{"formula": "WTaSe₃Te", "sg": "Imm2", "case": "neutral W vacancy (VW), 24-atom cell", "xc": "HSE03", "density of states within about 0.4 eV of the Fermi level [states/eV per atom]": 0.387}
{"formula": "Mg₂₄B₄₇C", "sg": "R32", "xc": "LDA", "density of states within about 0.4 eV of the Fermi level [states/eV per atom]": 0.217}
{"formula": "Al₅W", "sg": "P1̄", "case": "neutral W vacancy (VW), 36-atom cell", "xc": "PBEsol", "density of states within about 0.4 eV of the Fermi level [states/eV per atom]": 0.300}
{"formula": "Ir₅Cr", "sg": "P4/mmm", "xc": "r²SCAN+rVV10", "density of states within about 0.4 eV of the Fermi level [states/eV per atom]": 0.877}
{"formula": "ZnLi₃Ru₂Zr₆", "sg": "I4mm", "xc": "LDA (VWN)", "density of states within about 0.4 eV of the Fermi level [states/eV per atom]": 0.929}
{"formula": "Ir7Ga", "sg": "Fm-3m", "case": "Hg substituting for Ga, 1 in 4", "xc": "HSE06", "remark": "doubtful", "density of states within about 0.4 eV of the Fermi level [states/eV per atom]": 0.519}
{"formula": "RuV₁₅", "sg": "Pm3̄m", "case": "neutral vanadium vacancy (Vac_V) (site 4 of 4), 32-atom cell", "xc": "HSE06", "density of states within about 0.4 eV of the Fermi level [states/eV per atom]": 1.025}
{"formula": "Mo2NiAl9", "sg": "P1", "case": "neutral N interstitial, 36-atom cell", "xc": "r²SCAN+rVV10", "density of states within about 0.4 eV of the Fermi level [states/eV per atom]": 0.363}
{"formula": "RuPdCaGe₂", "sg": "I4̄m2", "case": "In-for-Pd substitution (InPd), 1 in 5", "xc": "BLYP", "density of states within about 0.4 eV of the Fermi level [states/eV per atom]": 0.512}
{"formula": "CoCrFeO4", "sg": "Imma", "case": "Pb substituting for Fe, 1 in 4", "xc": "HSE06", "remark": "not the ground state", "density of states within about 0.4 eV of the Fermi level [states/eV per atom]": 0.007, "net spin moment of the cell [μB]": 38, "largest spin moment on one atom [μB]": 4.050}
{"formula": "Ce2Cu2In", "sg": "P4/mbm", "xc": "HSE06", "remark": "doubtful: the average over energy may be far from the value at the Fermi level itself, and can even change the other way", "density of states within about 0.4 eV of the Fermi level [states/eV per atom]": 1.347}
{"formula": "zirconium(IV) telluride", "sg": "P6₃mc", "case": "Y-for-Zr substitution (YZr), 12.5% Y", "xc": "rSCAN", "density of states within about 0.4 eV of the Fermi level [states/eV per atom]": 0.228}
{"formula": "FeMn₃Hf₂", "sg": "R3̄m", "case": "neutral antisite Mn on the Fe sublattice (MnFe), 24-atom cell", "xc": "PBEsol", "remark": "doubtful: the average over energy may be far from the value at the Fermi level itself, and can even change the other way", "density of states within about 0.4 eV of the Fermi level [states/eV per atom]": 1.111}
{"formula": "AuLa₂", "sg": "Pnma", "case": "Ag-for-Au substitution (AgAu), 1 in 8", "xc": "PBEsol", "density of states within about 0.4 eV of the Fermi level [states/eV per atom]": 1.032}
{"formula": "uranium monoarsenide", "sg": "Fm3̄m", "case": "Zr-for-U substitution (ZrU), 1 in 16", "xc": "rVV10", "density of states within about 0.4 eV of the Fermi level [states/eV per atom]": 2.471, "spin polarisation near the Fermi level [%]": 75.35, "net spin moment of the cell [μB]": 37.56, "largest spin moment on one atom [μB]": 2.157}
{"formula": "SnAl₃Ga₂Ba₅", "sg": "P6̄m2", "case": "neutral antisite Ga on the Sn sublattice (GaSn), 44-atom cell", "xc": "PBEsol", "remark": "doubtful", "density of states within about 0.4 eV of the Fermi level [states/eV per atom]": 0.503}
{"formula": "GaRhMg₂", "sg": "P6₃/mmc", "case": "Pb-for-Ga substitution (PbGa), 1 in 8", "xc": "r²SCAN+SOC", "density of states within about 0.4 eV of the Fermi level [states/eV per atom]": 0.501}
{"formula": "2H-tantalum(IV) selenide", "sg": "P6₃/mmc", "case": "Sb-for-Ta substitution (SbTa), 1 in 8", "xc": "r²SCAN+D3(BJ)", "remark": "doubtful: the cells may differ in a second way, such as a distortion that only some of them made, so their differences needn't come from the stated change", "density of states within about 0.4 eV of the Fermi level [states/eV per atom]": 0.513}
{"formula": "Pd8AgZn2", "sg": "Immm", "xc": "optB88-vdW", "density of states within about 0.4 eV of the Fermi level [states/eV per atom]": 0.906}
{"formula": "CuNiSr₂", "sg": "R3m", "xc": "HSE06", "density of states within about 0.4 eV of the Fermi level [states/eV per atom]": 0.522}
{"formula": "InZnRhSr", "sg": "R3m", "case": "Pt-for-Rh substitution (PtRh), 1 in 8", "xc": "LDA", "density of states within about 0.4 eV of the Fermi level [states/eV per atom]": 0.549}
{"formula": "Ge₂BiInTe₅", "sg": "P3m1", "case": "Ga-for-In substitution (GaIn), 1 in 4", "xc": "r2SCAN", "density of states within about 0.4 eV of the Fermi level [states/eV per atom]": 0.253}
{"formula": "Mn₄YBaP₄", "sg": "P4/mmm", "case": "Se-for-P substitution (SeP) (4-fold site), 1 in 16", "xc": "PBEsol", "density of states within about 0.4 eV of the Fermi level [states/eV per atom]": 0.681, "spin polarisation near the Fermi level [%]": -28.75, "net spin moment of the cell [μB]": 24.42, "largest spin moment on one atom [μB]": 1.572}
{"formula": "Zr₉Hf₃O₄", "sg": "R32", "case": "S-for-O substitution (SO) (next to 3 Hf and 3 Zr), 1 in 8", "xc": "r²SCAN+D3(BJ)", "density of states within about 0.4 eV of the Fermi level [states/eV per atom]": 0.541}
{"formula": "Ti8In2C3N3", "sg": "P-3m1", "case": "Al substituting for In, 12.5% Al", "xc": "v2-sregTM", "density of states within about 0.4 eV of the Fermi level [states/eV per atom]": 0.339}
{"formula": "Pt₂PdSb₂", "sg": "R3̄m", "xc": "HSE06", "density of states within about 0.4 eV of the Fermi level [states/eV per atom]": 0.309}
{"formula": "AuZrGe₂", "sg": "P4/nmm", "xc": "HSE12s", "density of states within about 0.4 eV of the Fermi level [states/eV per atom]": 0.363}
{"formula": "Zr2AgS4", "sg": "I41/amd", "case": "neutral Zr vacancy, 28-atom cell", "xc": "HSE12s", "density of states within about 0.4 eV of the Fermi level [states/eV per atom]": 0.003}
{"formula": "La₈P₃NTe₄", "sg": "R3̄m", "case": "neutral antisite P on the Te sublattice (PTe) (site 2 of 2), 32-atom cell", "xc": "PBEsol", "density of states within about 0.4 eV of the Fermi level [states/eV per atom]": 0.387}
{"formula": "Ag7In3", "sg": "P-1", "xc": "PBEsol", "density of states within about 0.4 eV of the Fermi level [states/eV per atom]": 0.280}
{"formula": "NiTa₃", "sg": "Pm3̄n", "xc": "WC", "density of states within about 0.4 eV of the Fermi level [states/eV per atom]": 1.027}
{"formula": "LaAuIn5", "sg": "P4/mmm", "case": "neutral La-on-Au antisite, 28-atom cell", "xc": "vdW-DF-C09", "density of states within about 0.4 eV of the Fermi level [states/eV per atom]": 0.521}